crystal	symmetry	functional	remark	m_e* [m_e]
TiSi4C5	I-4	DFT-PBEsol	-	0.93
SrCaPCl	P3m1, no. 156	DFT (LDA)	-	0.68
NaAgCdSnS4	I-4, no. 82	DFT-PBEsol	-	0.17
BaPbSe2	R-3m, no. 166	DFT-r2SCAN	-	0.26
chalcopyrite LiInS2	-	DFT-r2SCAN	-	0.32
CsHSe	R3m, no. 160	DFT-PBEsol	-	0.32
Ca3Zr2TiN6	C2/m, no. 12	AM05	doubtful: the gap is so narrow that the bands may be inverted	0.25
half-Heusler TiIrSb	F-43m, no. 216	DFT-r2SCAN	doubtful: two programs disagree under PBEsol	0.66
K2TlAsI6	R3, no. 146	DFT-PBEsol	-	0.28
LuSc3In2N6	P3m1, no. 156	DFT-HSE06	-	0.39
ScAlWO6	P-31c	DFT-r2SCAN	-	2.36
CaZnO2	R-3m	DFT (LDA)	-	0.51
InGa2AlO6	P1	DFT-PBEsol	-	0.24
InB4PSb4	I-4	DFT-r2SCAN	-	0.36
Sr4MgTe5	I4/mmm, no. 139	DFT-PBEsol	-	0.35
Cd2Pb2SeTe3	R3m	TASK	-	0.71
Ag2TlInI4	P2/m	DFT-PBEsol	doubtful	0.27
Ba2AlSbO6	Fm-3m, no. 225	HISS+SOC	-	0.31
RbGaTe2	I4/mcm	DFT-r2SCAN	-	0.32
CsKNaLuF6	I-4, no. 82	DFT-r2SCAN	-	0.50
ordered In0.25Al0.75Sb0.5As0.5	P3m1, no. 156	TASK	-	0.20
ordered RbLiTe0.5Se0.5	Imma, no. 74	DFT-PBEsol	-	0.24
K2TlAsBr6	R3, no. 146	DFT-r2SCAN	-	0.44
Cs2Li4LaAcAs4	C2/m, no. 12	DFT (LDA)	-	0.24
Ca3Sn2GeTe6	P1, no. 1	DFT-PBEsol	doubtful	0.17
Cs2CaCdBr6	Fm-3m, no. 225	DFT-PBEsol	-	0.30
ordered MgSe0.2S0.4Te0.4	Imm2, no. 44	revTPSS	-	0.23
Al2Se2S	Cm, no. 8	PBEsol+D3(BJ)	-	0.54
H2InI5	P1, no. 1	rVV10	doubtful	0.65
LiHfNO	P-6m2	DFT-r2SCAN	-	0.56
Sr3GaPO3	P63/mmc, no. 194	mTASK	-	0.36
Sn3S4Se2	C2/m, no. 12	HSE06+D3(BJ)	doubtful	0.35